Calculated properties

Task: estimate the DFT-PBEsol result for SnGeSeTe in R3m.
Answer: lowest optical phonon at the zone centre (negative if imaginary) 71.58 cm⁻¹

Q: What does DFT-HSE06 give for F3KLi2 in I4/mmm, No. 139?
A: The lowest optical phonon at the zone centre (negative if imaginary) is 93.48 cm⁻¹.

Task: estimate the DFT-PBEsol result for BaFO2Sc in P4/mmm, No. 123.
Answer: lowest optical phonon at the zone centre (negative if imaginary) -31.58 cm⁻¹

Q: What does DFT-PBEsol give for AgK2O4Sb in I-4, No. 82 (biaxially strained by +2% in the (001) plane)?
A: The lowest optical phonon at the zone centre (negative if imaginary) is -36.11 cm⁻¹.

Q: What does DFT-PBEsol give for I6K2RbSc in R3, No. 146?
A: The lowest optical phonon at the zone centre (negative if imaginary) is 27.65 cm⁻¹.

Task: estimate the DFT-PBEsol result for Si6TiV2 in C222, No. 21.
Answer: lowest optical phonon at the zone centre (negative if imaginary) 137.4 cm⁻¹, electron-phonon coupling constant λ 0.217 and electrons' mean free path at 300 K 13.67 nm

Task: estimate the DFT-r2SCAN result for C2Nb3Sb2Ta in P3m1, No. 156.
Answer: lowest optical phonon at the zone centre (negative if imaginary) 78.24 cm⁻¹

Task: estimate the DFT-r2SCAN result for chalcopyrite copper gallium selenide (uniaxial [100] strain of -1.6%).
Answer: lowest optical phonon at the zone centre (negative if imaginary) 65.29 cm⁻¹